1. In8Al in I4/mmm, (100) surface, 10.1 Å film: r2SCAN meta-GGA work function 3.89 eV